PET-OMat-S (machine-learned potential) gives CuPd$_3$Mg$_4$ (space group R-3m) a bulk modulus of 86 GPa. PET-OMAD-S (machine-learned potential) predicts that Bi$_2$AlSr (space group P4/mmm) has a bulk modulus of 44 GPa. PET-OMat-S (machine-learned potential) gives PtFe$_7$ (space group Pmmm) a bulk modulus of 126 GPa. PET-OMat-S (machine-learned potential) gives ordered GdCuAl$_{0.5}$Ga$_{2.5}$ (space group Amm2) a bulk modulus of 77 GPa. MACE-MPA-0+D3(BJ) (machine-learned potential) gives RhZrLiSi (space group F-43m) a bulk modulus of 217 GPa. DFT (r2SCAN) gives Co$_3$Ta (space group P6$_3$/mmc) a bulk modulus of 274 GPa. DFT-PBEsol gives ZrCoGe2 (space group P4/nmm) a bulk modulus of 140 GPa. DFT (r2SCAN) predicts that Ta$_2$BaKO$_6$ (space group Fm-3m) has a bulk modulus of 203 GPa. PET-OMat-S (machine-learned potential) gives Al$_3$GaMn (space group Imma) a bulk modulus of 87 GPa. PET-OMat-S (machine-learned potential) predicts that In$_3$Rh$_4$Sc (space group Pmmm) has a bulk modulus of 145 GPa. rVV10 predicts that 1T-PdSe$_2$ has a bulk modulus of 62 GPa. r²SCAN+D3(BJ) gives ordered InSe$_{0.5}$S$_{0.5}$ (space group Cm) a bulk modulus of 31 GPa. PET-MAD-S 1.6 (machine-learned potential) gives ordered ZnS$_{0.25}$Se$_{0.5}$Te$_{0.25}$ (space group R3m) a bulk modulus of 59 GPa. DFT (r2SCAN) predicts that HfIr2Cu (space group P4/mmm) has a bulk modulus of 248 GPa. DFT-PBEsol predicts that PdHgIn4 (space group P4/mmm) has a bulk modulus of 60 GPa. PBEsol+D3 gives LiCsGeF$_6$ (space group P312) a bulk modulus of 34 GPa. DFT (r2SCAN) predicts that InAl$_5$NP$_3$As$_2$ (space group Pm) has a bulk modulus of 87 GPa. DFT (r2SCAN) predicts that SnGaIr$_2$Fe$_4$ (space group P-4m2) has a bulk modulus of 187 GPa. DFT-PBEsol gives SrK$_2$Sb$_2$O$_7$ (space group I4/mmm) a bulk modulus of 94 GPa. PET-OMAD-S (machine-learned potential) gives In$_4$B$_2$P$_3$As$_3$ (space group P3m1) a bulk modulus of 69 GPa. DFT (r2SCAN) gives ordered Sr$_{0.8}$Ca$_{0.2}$S (space group I4/mmm) a bulk modulus of 54 GPa. DFT-PBEsol predicts that Au3Cu7 (space group C2/m) has a bulk modulus of 171 GPa. DFT (r2SCAN) gives ZnKRbSe (space group F-43m) (lattice fixed to that of RbKZnTe) a bulk modulus of 9 GPa. MACE-MPA-0 (machine-learned potential) predicts that Pd$_5$Ru (space group C2/m) has a bulk modulus of 164 GPa.